Calculated properties

* LaCuH (space group No. 123): r2SCAN ΔE$_f$ -0.27 eV/atom
* ZnBe2N2 (space group Imm2): r2SCAN ΔE$_f$ -0.71 eV/atom
* Mn(SO$_4$)(OH) (space group No. 15): PBE+U ΔE$_f$ -1.70 eV/atom
* Cs$_2$CdTcBr$_6$ (space group No. 225): r2SCAN ΔE$_f$ -1.24 eV/atom
* NO2 (space group R3m): r2SCAN ΔE$_f$ -0.07 eV/atom
* Sr2Bi2O2Te3 (space group C2/m): PBE ΔE$_f$ -1.37 eV/atom
* MgAlF5 (space group Immm): r2SCAN ΔE$_f$ -3.81 eV/atom
* Eu$_2$TeF$_2$ (space group No. 139): r2SCAN ΔE$_f$ -3.24 eV/atom